* Ti8CuAg3 (P4/mmm): r2SCAN plasma energy 3.0 eV, root mean square Fermi speed 0.33 ×10⁶ m/s, states of both spins at Fermi level 0.54 per eV per atom, electron phonon coupling lambda 0.34, transport electron phonon coupling 0.33, phonon energy below which half of the transport coupling lies 17 meV
* ScZr3Sn2C2 (P3m1): r2SCAN plasma energy 4.2 eV, root mean square Fermi speed 0.58 ×10⁶ m/s, states of both spins at Fermi level 0.36 per eV per atom, electron phonon coupling lambda 0.35, transport electron phonon coupling 0.38, phonon energy below which half of the transport coupling lies 19 meV
* SrCu2Ga (R-3m): r2SCAN plasma energy 5.8 eV, root mean square Fermi speed 0.75 ×10⁶ m/s, states of both spins at Fermi level 0.48 per eV per atom, electron phonon coupling lambda 0.45, transport electron phonon coupling 0.47, phonon energy below which half of the transport coupling lies 9.1 meV
* Pd5SnP (P4/mmm): r2SCAN plasma energy 4.6 eV, root mean square Fermi speed 0.54 ×10⁶ m/s, states of both spins at Fermi level 0.43 per eV per atom, electron phonon coupling lambda 0.36, transport electron phonon coupling 0.40, phonon energy below which half of the transport coupling lies 12 meV
* Ta2C (Pnnm): PBEsol with spin–orbit coupling plasma energy 2.5 eV, root mean square Fermi speed 0.37 ×10⁶ m/s, coupling weighted logarithmic mean phonon energy 22 meV, coupling weighted root mean square phonon energy 36 meV, lambda times mean square phonon energy 280 meV², phonon energy below which half of lambda lies 19 meV
* CaYPt2 (P4/mmm): r2SCAN plasma energy (a) 6.1 eV, plasma energy (c) 6.2 eV
* Ti4PdZn (P4/mmm): r2SCAN plasma energy (a) 3.9 eV, plasma energy (c) 2.8 eV
* YNi4In (F-43m): r2SCAN plasma energy 3.2 eV, root mean square Fermi speed 0.29 ×10⁶ m/s, coupling weighted logarithmic mean phonon energy 17 meV, coupling weighted root mean square phonon energy 19 meV, lambda times mean square phonon energy 79 meV², phonon energy below which half of lambda lies 16 meV
* TiNiIrZn (I-4m2): PBEsol with spin–orbit coupling plasma energy (a) 2.4 eV, plasma energy (c) 7.1 eV
* half-Heusler HfRuSb: r2SCAN plasma energy 4.2 eV, root mean square Fermi speed 0.36 ×10⁶ m/s, coupling weighted logarithmic mean phonon energy 13 meV, coupling weighted root mean square phonon energy 16 meV, lambda times mean square phonon energy 180 meV², phonon energy below which half of lambda lies 16 meV
* Cu3Si (Cmmm): r2SCAN plasma energy (a) 7.4 eV, plasma energy (b) 7.9 eV, plasma energy (c) 8.3 eV
* MgIn3 (Pm-3m): r2SCAN plasma energy 8.7 eV, root mean square Fermi speed 1.49 ×10⁶ m/s, coupling weighted logarithmic mean phonon energy 7.6 meV, coupling weighted root mean square phonon energy 10 meV, lambda times mean square phonon energy 61 meV², phonon energy below which half of lambda lies 7.6 meV
* HoB12 (Fm-3m): r2SCAN plasma energy 5.4 eV, root mean square Fermi speed 1.11 ×10⁶ m/s, states of both spins at Fermi level 0.07 per eV per atom, electron phonon coupling lambda 0.29, transport electron phonon coupling 0.32, phonon energy below which half of the transport coupling lies 38 meV
* PrAuAl (Pnma): r2SCAN plasma energy 3.2 eV, root mean square Fermi speed 0.33 ×10⁶ m/s, states of both spins at Fermi level 0.78 per eV per atom, electron phonon coupling lambda 0.70, transport electron phonon coupling 0.74, phonon energy below which half of the transport coupling lies 9.8 meV
* HoRuGa3 (Pm-3m): r2SCAN plasma energy 3.6 eV, root mean square Fermi speed 0.49 ×10⁶ m/s, states of both spins at Fermi level 0.35 per eV per atom, electron phonon coupling lambda 0.41, transport electron phonon coupling 0.43, phonon energy below which half of the transport coupling lies 14 meV
* ScZnGe (P63/mmc): r2SCAN plasma energy (a) 2.7 eV, plasma energy (c) 1.9 eV
* LaPtAuGa2 (P4/nmm): PBEsol with spin–orbit coupling plasma energy 4.1 eV, root mean square Fermi speed 0.47 ×10⁶ m/s, states of both spins at Fermi level 0.59 per eV per atom, electron phonon coupling lambda 0.73, transport electron phonon coupling 0.77, phonon energy below which half of the transport coupling lies 7.2 meV
* ZrGeSb (P4/nmm): r2SCAN plasma energy 4.5 eV, root mean square Fermi speed 0.71 ×10⁶ m/s, states of both spins at Fermi level 0.32 per eV per atom, electron phonon coupling lambda 0.37, transport electron phonon coupling 0.40, phonon energy below which half of the transport coupling lies 19 meV
* Mg3Pt2Au (P4/mmm): r2SCAN plasma energy (a) 6.3 eV, plasma energy (c) 7.6 eV
* Nb5AlP2 (I4/mcm): r2SCAN plasma energy 4.0 eV, root mean square Fermi speed 0.46 ×10⁶ m/s, coupling weighted logarithmic mean phonon energy 22 meV, coupling weighted root mean square phonon energy 25 meV, lambda times mean square phonon energy 320 meV², phonon energy below which half of lambda lies 22 meV
* NdIrIn2 (Cmcm): r2SCAN plasma energy (a) 4.0 eV, plasma energy (b) 3.6 eV, plasma energy (c) 4.3 eV
* FeNi5 (Cmmm): PBEsol plasma energy (carriers by spin, majority) 5.2 eV, states at Fermi level (carriers by spin, majority) 0.16 per eV per atom, electron phonon coupling lambda (carriers by spin, majority) 0.057, transport electron phonon coupling (carriers by spin, majority) 0.056, plasma energy (carriers by spin, minority) 2.7 eV, states at Fermi level (carriers by spin, minority) 0.70 per eV per atom
* SrPd3Ag2 (P6/mmm): r2SCAN plasma energy 4.4 eV, root mean square Fermi speed 0.65 ×10⁶ m/s, coupling weighted logarithmic mean phonon energy 8.0 meV, coupling weighted root mean square phonon energy 10 meV, lambda times mean square phonon energy 24 meV², phonon energy below which half of lambda lies 7.1 meV
* AuSb2 (Pa-3): r2SCAN plasma energy 4.9 eV, root mean square Fermi speed 0.79 ×10⁶ m/s, states of both spins at Fermi level 0.38 per eV per atom, electron phonon coupling lambda 0.39, transport electron phonon coupling 0.40, phonon energy below which half of the transport coupling lies 7.4 meV